Calculated properties

Calculations on an ordered monolayer of the phosphonic acid C12H27O3P (R-PO(OH)2 → RPO3* + H2, R = dodecyl) on pristine Ir(111) with optB88-vdW on rev-vdW-DF2 geometries (remark: not checked against measurements; a thicker slab probably binds a little more strongly; a small difference, which magnifies errors) yield a ΔE per added molecule (3.93 → 4.49 molecules/nm², ΔE < 0 favorable) of -2.7 eV and a ΔE per added molecule (4.49 → 5.24 molecules/nm², ΔE < 0 favorable) of -1.8 eV.
With HSE06, we obtain for an Al–Al defect pair (Al_{Y}–Al_{Y}) in bixbyite yttrium(III) oxide (charge -1, spin 1/2, on the Y site with 6 O at a mean 2.28 Å and the Y site with 6 O at a mean 2.28 Å, about C1 symmetry, nucleus: Al with 4 O at 1.82 to 1.86 Å, part of the defect, 3.26 Å from the atom with the most spin) a ²⁷Al quadrupolar coupling constant of 14.0 MHz, an EFG asymmetry parameter η of 0.75, a net spin within the atom's Voronoi cell of 0.007 electrons, a s-orbital spin population in the atom's PAW sphere of 0.003 electrons and a p-projected spin magnetization within the atom's PAW sphere of 0.001 electrons.
Calculations on the C–vacancy pair (V_{Ge}–C_{Ge}) in diamond-cubic germanium [Fd-3m, No. 227] (at the measured lattice, charge -1, spin 1/2, about Cs symmetry, nucleus: Ge with 4 Ge at 2.44 to 2.46 Å, 5.8 Å from the atom with the most spin, mean of 2 alike) with DD-PBE0 on HSE06 geometries (remark: sensitive to the k-mesh) yield a net spin within the atom's Voronoi cell of 0.015 electrons.
Calculations on a Na–Pt defect pair (Na_{i}–Pt_{Si}) in diamond cubic elemental silicon [Fd-3m, No. 227] (charge 0, spin 1/2, about C1 symmetry, nucleus: Si with 1 Pt at 2.33 Å and 3 Si at 2.33 to 2.38 Å, 2.33 Å from the atom with the most spin) with r²SCAN on HSE06 geometries (remark: the ground state is unsure; the isotropic part lacks core polarization) yield an isotropic HFCC of ²⁹Si of -58.9 MHz and an anisotropic ²⁹Si hyperfine constant b (A∥ = a + 2b) of -16.0 MHz.
With HSE06 on r²SCAN geometries, we obtain for a Ga atom (bonded to 4 O at 1.80 to 1.85 Å) (the lower in coupling of 2 such) in non-crystalline Ga2O3 (defect-free, quenched sample 6) (remark: such values missed their lab check; a learned potential made the glass) a ⁷¹Ga quadrupolar coupling constant C_Q of -12.7 MHz.
With optB88-vdW//rev-vdW-DF2, we obtain for Ti(CH3)Cl3 adsorbed on Si-terminated C54-TiSi2(111) precovered with 8.8 CH3 per nm² (1.36 nm² cell) (remark: the same calculation in rev-vdW-DF2 missed its lab check on clean surfaces; the surface itself rearranges; an adsorbed state may be short-lived; it may split as it lands; may include a further rebuilding of the surface) an adsorption energy (negative values indicate binding) of -0.58 eV.
Calculations on the aqueous cleavage of the Ga-O bond of Ga(OH)2(H2O)-OSn(OH)3 (a cluster model of an oxide of In, Ga, Zn or Sn, such as IGZO or ITO) by oxalic acid (3 further explicit waters, etchant at 1 mol/L, a path on which the metal first binds the new group) with PBE0-D3(BJ)/SMD//B3LYP-D4 (remark: this method missed its lab check; the change with temperature is unreliable; the metal has fewer neighbors than in many solids, so may react far more easily than its film; the metal may hold too few waters; ωB97M-V's barriers on metals are below measured ones; forms with a further bridge, which can be much lower, were left out) yield a log10 k (Eyring, per bond, k in s⁻¹, 80 °C, 1 M etchant) of 5.8.
With r²SCAN, we obtain for Sb-doped Si3Ge (P-4m2, 1.04% of Si sites substituted, 3.8×10²⁰ cm⁻³) (ordered alloy, periodic array of neutral dopants, site beside 2 Si and 2 Ge, at the undoped r2SCAN lattice, site symmetry mm2) (remark: not checked against measurements; another form is close in energy, and other methods may prefer it; rough, as the carriers share unlike valleys) a mean normal strain (εxx + εyy + εzz)/3 on freeing the cell of 0.126 %, a c-axis lattice strain upon cell relaxation of 0.206 %, a relative change in lattice parameter perpendicular to c at zero stress of 0.086 %, a solute lattice expansion coefficient (linear strain per solute number density) of 3.35 Å³ and a theoretical ΔEg from dopant-induced strain only of 0.002 eV.
With ωB97X-D3(BJ), we obtain for the gas-phase reaction SiCl4 + HBr → SiBrCl3 + HCl a r(Si–Br) for the bond formed in the first product of 2.18 angstrom, a Mayer bond order of the first product's new silicon–bromine bond of 1.25, a Hirshfeld charge of Si in the first product of 0.32 e, a r(H–Cl) for the bond formed in the second product of 1.28 angstrom and a Mayer bond index for the H-Cl bond formed in the second product of 0.99.
Calculations on substitutional Ti on the Ru sublattice at the Σ7 (321)/[-111] STGB in CsCl-type RuAl (one solute atom per 1.00 nm²) with PBEsol (remark: not checked against measurements) yield a free-surface minus interface segregation energy per solute atom (Rice-Wang, negative = embrittling), with the most stable site on either fracture surface of -0.14 eV.
With optB86b-vdW on r²SCAN geometries, we obtain for vacancy-assisted vanadium migration in niobium(IV) carbide [Fm-3m, No. 225] (on Nb's site, paired with a vacancy of Nb) (remark: the same calculation in r2SCAN missed its lab check) a diffusion activation energy at constant vacancy concentration of 4.61 eV.
With PBEsol on r²SCAN geometries, we obtain for an Pd atom occupying an Ni site in amorphous Ni55W45 (mean over sites) (remark: not checked against measurements; a learned potential made the glass; only 2 sites gave a value; sites were chosen for an easy hop of the host's atom) a binding energy to a neighboring Ni vacancy (positive = attractive) of 0.00 eV.
Calculations on N on O's site next to N on O's site in MgO [Fm-3m] (charge -1, spin 1/2, about D2h symmetry, nucleus: Mg with 5 O at 2.11 to 2.13 Å and 1 N at 2.12 Å, 2.12 Å from the atom with the most spin, mean of 4 alike) with PBEsol on HSE06 geometries yield a ²⁵Mg NQCC of -3.83 MHz and a net spin within the atom's Voronoi cell of 0.015 electrons.
With RPBE//rev-vdW-DF2, we obtain for the reaction SiH3N(C(CH3)(NCH3))(CH3)* → Me-amd* + SiH3* on Co/Si-terminated CoSi2(110) (Me-amd: N,N'-dimethylacetamidinate) (remark: it probably has a faster way to split; DFT didn't follow the whole path) an apparent activation barrier, referenced to the gas-phase reactant of 0.66 eV.
With DD-PBE0 on HSE06 geometries, we obtain for a Hf–C defect pair (Hf_{Si}–C_{Si}) in beta-trisilicon tetranitride [P6_3/m, No. 176] (charge +1, spin 1/2, about C1 symmetry, nucleus: N with 2 Si at 1.70 to 1.71 Å and 1 Hf at 1.99 Å, 2.67 Å from the atom with the most spin) (remark: the sign means little, as η is near 1) a CQ(¹⁴N) of 1.10 MHz.
With r²SCAN ΔSCF, we obtain for a P–Be defect pair (P_{In}–Be_{In}) in zinc-blende indium monophosphide (charge +1, atom: P with 4 P at 2.24 to 2.26 Å, part of the defect) (remark: such values missed their lab check, which had only other elements; one k-point can split like atoms by about 0.3 eV) a P 2p BE shift vs. pristine crystal of 3.49 eV, an initial-state contribution to the P 2p core-level shift relative to the perfect crystal of 3.34 eV and a screening contribution to the P 2p binding-energy shift with respect to the pristine crystal of 0.15 eV.
Calculations on aqueous [NbO(C10H13N2O8)(H2O)] (distorted pentagonal bipyramidal, singlet, ligand bound by 2 amine N and 3 carboxyl O, protonated at carboxyl O; ligand, in any protonation state: ethylenediaminetetraacetate) with B3LYP-D4/C-PCM with no outer waters yield a d_min(Nb–O_carboxyl) of 2.063 angstrom, a max r(Nb–O) for bound carboxyl O of 2.128 angstrom, a shortest Nb–N(amine) bond length of 2.343 angstrom, a longest Nb–N(amine) bond length of 2.417 angstrom, a Nb–O(oxo) bond distance of 1.742 angstrom and a Nb–O distance to the aqua ligand of 2.185 angstrom.
With LAK on r²SCAN geometries, we obtain for an O atom (bonded to 2 In and 1 Zn; 2.81 Å from the defect) at an O vacancy with one H 3.5 Å away (charge -1; as H on metal; the missing O was bonded to 1 Ga and 3 Zn; the metals nearest to the vacant site are Zn at 1.5 Å, Ga at 1.7 Å, Zn at 2.0 Å, In at 3.3 Å and Ga at 3.5 Å) in amorphous In-Ga-Zn-O (In:Ga:Zn = 3:2:1) (remark: such values missed their lab check; a learned potential made the glass; metals trap two of the electrons, and in HSE06 such forms are almost never as stable as charge +1) a C_Q (e²qQ/h) of ¹⁷O of 5.17 MHz.
With r²SCAN+rVV10, we obtain for a slab model of the tetragonal HfO2 (001) surface (P42/nmc, free-standing, 6 cation layers) (indexed on a 3.6 × 3.6 × 5.2 Å cell, with 4 H2O taken up on each face per 25 Å² cell) (remark: this method missed its lab check; it may have no barrier to the lower form; only metastable) a surface energy γ (mean of both faces, relative to the crystal and free H2O at 0 K) of -0.90 J/m².
With r²SCAN, we obtain for an O atom (bonded to 3 Ga at 1.84 to 1.91 Å) in non-crystalline In-Ga oxide of metal composition In:Ga = 1:5 (defect-free, quenched sample 4) (remark: such values missed their lab check; a learned potential made the glass) a C_Q (e²qQ/h) of ¹⁷O of 5.93 MHz and an EFG asymmetry parameter η of 0.35.
Calculations on a (001)-stacked superlattice of perovskite-structured SrTiO3 and SrHfO3 (1 and 3 cation planes in turn, stress-free, space group Pc, pseudocubic axes a ≤ b, single domain at 0 K and fixed strain) with r²SCAN+rVV10 with PBEsol's Born charges and ε∞ (remark: not checked against measurements; the cell is polar, so this may be a frozen ferroelectric's response; omits the quantum motion that keeps real SrTiO3 non-polar) yield a smallest principal component of the static permittivity tensor of 28.3, a median eigenvalue of the static permittivity tensor εs of 29.1 and a highest principal value of the static permittivity tensor of 35.7.
With ωB97M-V/SMD//B3LYP-D4, we obtain for the aqueous reaction of the HF2⁻ ion with WO2(OH)-NHWO2OH (a model cluster for the oxidised surface of tungsten nitride) that breaks the W–N bond (3 further explicit waters, etchant at 1 mol/L, a path on which the metal first binds the new group) (remark: this method missed its lab check; the change with temperature is unreliable; the metal has fewer neighbors than in many solids, so may react far more easily than its film; the metal may hold too few waters; ωB97M-V's barriers on metals are below measured ones; forms with a further bridge, which can be much lower, were left out) a Δ‡G at 80 °C (greatest increase from the reactants or any preceding local minimum) of 32.3 kJ mol⁻¹ and a log10 k (Eyring, per bond, k in s⁻¹, 80 °C, 1 M etchant) of 8.1.
With r²SCAN+rVV10, we obtain for Be/Hf co-substituted wurtzite GaN with cation-site fractions of 4.17% Be and 4.17% Hf (stress-free, one quasi-random Ga44Be2Hf2N48 cell) (remark: not checked against measurements) an ε⊥^S (static, E ⊥ c) of 9.80 and a static dielectric constant parallel to c at constant strain, ε∥^S of 10.95.
With B3LYP-D4/C-PCM, we obtain for the intermediate (local minimum) of Si-N bond breaking in Si(OH)3-N(CH3)SiH3 (SiCN cluster model) by HF and H3O⁺ in water (3 further explicit waters, etchant at 1 mol/L, its parts already together, associative path; at this point: adduct) a length of the Si–N bond to the leaving group of 1.981 angstrom, a silicon–fluorine distance in the new bond of 1.704 angstrom and a ∠(new ligand–central atom–leaving group) of 178 degrees.
Calculations on a Ge–Ga defect pair (Ge_{Zr}–Ga_{Zr}) in monoclinic zirconium oxide (charge 0, spin 1/2, about C1 symmetry, nucleus: Zr with 7 O at 2.04 to 2.37 Å, 4.83 Å from the atom with the most spin) with PBEsol on HSE06 geometries (remark: a lower, rearranged state exists) yield an e²qQ/h (⁹¹Zr) of -33.2 MHz and a net spin within the atom's Voronoi cell of 0.000 electrons.
With DD-RSH-CAM, we obtain for a K substitutional on Hf in ordered Hf0.5Zr0.5O2 [P-1, No. 2] (an ordered alloy) a r_min(K–O), charge state q = -3 of 2.32 angstrom and a K displacement from the ideal lattice site, charge state -3 of 0.13 angstrom.
Calculations on interstitial O in amorphous Ga-Zn oxide (Ga:Zn = 1:1) (at a site where it rests at charge 0 as a peroxide ion, with O bonded to Ga at 1.93 Å, Zn at 2.02 Å, and O bonded to Zn at 1.96 Å, Zn at 1.96 Å) with HSE06 (relaxed in HSE06) (remark: a learned potential made the glass; not checked against measurements, and a related check on crystals missed; one site in one model; may include the glass's own relaxation) yield an effective U of the defect of -0.36 eV.
Calculations on SiH2Cl2* dissociation to SiH2Cl* and Cl* on the Ni/Si-terminated NiSi(111) surface at a preadsorbed PF3 coverage of 2.6 nm⁻² (1.16 nm² cell) with harmonic transition-state theory on RPBE//rev-vdW-DF2 (remark: the saddle is mainly another motion than the bond's breaking) yield a log10 kb (s⁻¹ per site, unit coverages) at 300 °C of -3.8 and a log10 of the reactive uptake coefficient at 300 °C, excluding site blocking by the layer of -16.2.
With r²SCAN, we obtain for an O atom (bonded to 1 Ga and 3 Zn at 1.85 to 2.06 Å) in amorphous In-Ga-Zn-O (In:Ga:Zn = 2:1:3) (defect-free, quenched sample 3) (remark: such values missed their lab check; a learned potential made the glass) a C_Q (e²qQ/h) of ¹⁷O of -2.87 MHz and an EFG asymmetry parameter η of 0.64.
Calculations on the gas-phase reaction of CuI with CH4 giving the oxidative-addition product CuH(CH3)I with CCSD(T)//ωB97X-D3(BJ) (remark: the same calculation in ωB97M-V missed its lab check on transition metals' reaction enthalpies; a large T1 diagnostic; a species has a lower, rearranged form; a species is a high-lying triplet, not what would really form) yield a 298 K reaction enthalpy of 272.0 kJ mol⁻¹.
With ωB97M-V//ωB97X-D3(BJ), we obtain for the gas-phase protolysis VCl4 + (CH3)2NNH2 → V(CH3N(CH3)NH)Cl3 + HCl (remark: this method missed its lab check on activation energies) an activation enthalpy at 298 K relative to the separated reactants on the doublet surface of -22.3 kJ mol⁻¹.
With r²SCAN+rVV10//rev-vdW-DF2, we obtain for the surface reaction CH3CH2I* → CH2CH2I* + H* over Ru(0001) at a Me-amd coverage of 3.1 per nm² (1.59 nm² cell, Me-amd: N,N'-dimethylacetamidinate) (remark: the same calculation in rev-vdW-DF2 missed its lab check on clean surfaces' barriers; only an estimate, as no saddle converged; a reactant or product has no intact minimum; further bonds break past the saddle) an activation energy from the adsorbed reactant of 0.72 eV.